First-principles data

r2SCAN run on BaZnOS in No. 63 finished: modulus of elasticity in shear = 39 GPa, Young's modulus = 99 GPa